- Ge5Sn (P-62m): PBE formation energy 0.04 eV/atom
- In6PAs5 (P3m1), +2.4% biaxial (0001) strain at constant perpendicular cell length: GFN1-xTB (tight binding) lowest optical phonon at the zone centre (negative if imaginary) 20.94 cm⁻¹
- Zn2SnGeO6 (R3), +2.25% biaxial (0001) strain at constant perpendicular cell length: PBE computed smallest direct gap 1.405 eV
- ScAlGa6O12 (P1), +1.5% biaxial (001) strain at constant perpendicular cell length: r2SCAN computed smallest direct gap 3.034 eV
- ordered Rb0.5K0.5Au (Fm-3m): PBEsol volume 30.9 Å³/atom
- pyrochlore yttrium digermanate, uniaxial strain ε = -1.2% along [111]: HSE06@PBE computed band gap 5.13 eV
- ordered GaAs0.25P0.75 (P-43m): PBE volume 21.5 Å³/atom
- BaCoSnTe4 (I-4): PBE largest spin moment on one atom 1.999 μB